DFT results

Calculations on C5H5CuN3O6 (C2/c) with r2SCAN+rVV10 yield a calculated smallest valence-to-conduction band separation at the same k-point of 1.75 eV.
Calculations on Li2Pb3NpS6 (C2/m) with HSE06 yield a calculated smallest valence-to-conduction band separation at the same k-point of 2.07 eV.
Calculations on hydromagnesite (Mg5(CO3)4(OH)2·4H2O) with HSE06 yield a calculated smallest valence-to-conduction band separation at the same k-point of 6.56 eV and a calculated SOC-corrected band gap of 6.54 eV.
Calculations on InSnVBr6 (P312) with r2SCAN+U+rVV10 yield a calculated smallest valence-to-conduction band separation at the same k-point of 0.37 eV and a calculated SOC-corrected band gap of 0.11 eV.
With HSE06, we obtain for KCuTiBr6 (C2) a calculated smallest valence-to-conduction band separation at the same k-point of 1.87 eV and a calculated SOC-corrected band gap of 1.81 eV.
With r2SCAN+rVV10, we obtain for KSn3Cl7 (C2/m) a calculated smallest valence-to-conduction band separation at the same k-point of 2.92 eV and a calculated SOC-corrected band gap of 2.54 eV.
Calculations on InGeF5 (C2/m) with HSE06 yield a calculated smallest valence-to-conduction band separation at the same k-point of 5.11 eV and a calculated SOC-corrected band gap of 4.01 eV.
With HSE06, we obtain for NaMoO3(IO3) (P2_1) a calculated smallest valence-to-conduction band separation at the same k-point of 3.78 eV, a calculated SOC-corrected band gap of 3.60 eV and a calculated Eg^dir (with SOC) of 3.73 eV.
With HSE06, we obtain for Mg2NiI6 (P-31m) a calculated smallest valence-to-conduction band separation at the same k-point of 2.90 eV and a calculated SOC-corrected band gap of 2.55 eV.
With r2SCAN, we obtain for Rb3Ca2F7 (I4/mmm) a calculated smallest valence-to-conduction band separation at the same k-point of 7.02 eV.
Calculations on AcCr(PO4)2 (P-3) with HSE06 yield a calculated smallest valence-to-conduction band separation at the same k-point of 5.44 eV and a calculated SOC-corrected band gap of 5.38 eV.
With HSE06, we obtain for Gd4B4O11F2 (C2/c) a calculated smallest valence-to-conduction band separation at the same k-point of 7.22 eV.
Calculations on Rb3V2Cl9 (P63/mmc) with HSE06 yield a calculated smallest valence-to-conduction band separation at the same k-point of 2.57 eV.
Calculations on K2PmTbO4 (P2/m) with HSE06 (remark: 4f levels left out) yield a calculated smallest valence-to-conduction band separation at the same k-point of 5.30 eV.
With HSE06, we obtain for Ag2SnSe3 (Imm2) a calculated smallest valence-to-conduction band separation at the same k-point of 0.11 eV, a calculated SOC-corrected band gap of 0.09 eV and a calculated Eg^dir (with SOC) of 0.09 eV. In the lab, Ag2SnSe3 (phase not stated) shows a band gap of 0.84 eV (77 K, photoelectric measurements).
With HSE06, we obtain for Cu2Ge(PO4)2(OH)2·4H2O (P2_1/c) a calculated smallest valence-to-conduction band separation at the same k-point of 4.74 eV.
With HSE06, we obtain for RaLa2CoS5 (I4/mcm) a calculated smallest valence-to-conduction band separation at the same k-point of 2.59 eV and a calculated SOC-corrected band gap of 2.48 eV.
With HSE06, we obtain for TlMgTiBr6 (Cc) a calculated smallest valence-to-conduction band separation at the same k-point of 2.53 eV and a calculated SOC-corrected band gap of 2.52 eV.
Calculations on Ag(HF2)2F2 (C2/m) with HSE06 yield a calculated smallest valence-to-conduction band separation at the same k-point of 2.63 eV.
Calculations on BaAg2SiSe2S2 (C2) with HSE06 yield a calculated smallest valence-to-conduction band separation at the same k-point of 1.84 eV and a calculated SOC-corrected band gap of 1.60 eV.
With HSE06, we obtain for Na3La2YSe6 (C2/m) a calculated smallest valence-to-conduction band separation at the same k-point of 2.90 eV and a calculated SOC-corrected band gap of 2.68 eV.
With HSE06, we obtain for K3TiCl6 (P2_1/c) a calculated smallest valence-to-conduction band separation at the same k-point of 2.81 eV.
Calculations on CrP2O6 (C2/c) with HSE06 yield a calculated smallest valence-to-conduction band separation at the same k-point of 3.65 eV.
Calculations on AgCrHfS4 (Imma) with r2SCAN yield a calculated smallest valence-to-conduction band separation at the same k-point of 1.05 eV and a calculated SOC-corrected band gap of 1.04 eV.
Calculations on Cs2Ga2Sb2O7 (P-3m1) with HSE06 yield a calculated smallest valence-to-conduction band separation at the same k-point of 4.76 eV, a calculated SOC-corrected band gap of 4.66 eV and a calculated Eg^dir (with SOC) of 4.75 eV.
With HSE06, we obtain for FeRuP4 (P2/m) a calculated smallest valence-to-conduction band separation at the same k-point of 1.72 eV and a calculated SOC-corrected band gap of 1.14 eV.
Calculations on LaPdBr (P-3m1) with HSE06 yield a calculated smallest valence-to-conduction band separation at the same k-point of 1.10 eV and a calculated SOC-corrected band gap of 1.00 eV.
Calculations on MgFe2I8 (C2/m) with HSE06 yield a calculated smallest valence-to-conduction band separation at the same k-point of 2.13 eV and a calculated SOC-corrected band gap of 1.99 eV.
Calculations on Ti3O3N2 (Cmc2_1) with HSE06 yield a calculated smallest valence-to-conduction band separation at the same k-point of 3.19 eV and a calculated SOC-corrected band gap of 3.12 eV.
With HSE06, we obtain for Tm2H2BrCl3 (P3m1) (remark: 4f levels left out) a calculated smallest valence-to-conduction band separation at the same k-point of 5.19 eV.
With HSE06, we obtain for IrP3O9 (P-1) a calculated smallest valence-to-conduction band separation at the same k-point of 4.27 eV, a calculated SOC-corrected band gap of 4.10 eV and a calculated Eg^dir (with SOC) of 4.16 eV.
Calculations on LaAcAs2 (R-3m) with HSE06 yield a calculated smallest valence-to-conduction band separation at the same k-point of 0.58 eV, a calculated SOC-corrected band gap of 0.06 eV and a calculated Eg^dir (with SOC) of 0.35 eV.